bare rutile TiO2(110), ordered monolayer of the amine C12H27N (R-NH2 → RNH2*, R = dodecyl), 5.23 molecules per nm², 2 per cell
functional: optB88-vdW on rev-vdW-DF2 geometries
remark: not checked against measurements; sensitive to the slab's thickness; not every molecule is bonded to the surface
ΔE_rxn per molecule (vs uncoated surface + gas, negative if favourable): -2.39 eV

pristine (101̄0) surface of wurtzite ZnO, ordered monolayer of the amine C8H19N (R-NH2 → RNH2*, R = octyl), 3.98 molecules per nm², 2 per cell
functional: rev-vdW-DF2
remark: not checked against measurements
ΔE_rxn per molecule (vs uncoated surface + gas, negative if favourable): -1.95 eV
reaction energy per unit area relative to the uncoated surface and gas-phase molecules (negative = favorable): -7.8 eV/nm²